First-principles data

Formula, Symmetry, Theory, Calculated electronic band gap [eV]
GaAl2BP4, Amm2, HSE06, 1.68